Calculated properties

Q: What does PET-MAD-S 1.6 (machine-learned potential) give for the (110) face of monoclinic SrCaAg intermetallic [#12] (8.1 Å thick film)?
A: The surface energy is 0.66 J/m2.

Task: estimate the PET-OMat-S (machine-learned potential) result for the (100) face of tetragonal Pd₄Au₃Al intermetallic [#139] (6.1 Å thick film).
Answer: surface energy 1.18 J/m2

Task: estimate the DFT (r2SCAN) result for the (100) face of orthorhombic Pt₂SnBi intermetallic [#59] (8.4 Å thick film).
Answer: surface energy 0.91 J/m2

Task: estimate the DFT (PBEsol) result for the (101) face of tetragonal Zr₄NiCu intermetallic [#124] (8.0 Å thick film).
Answer: surface energy 1.92 J/m2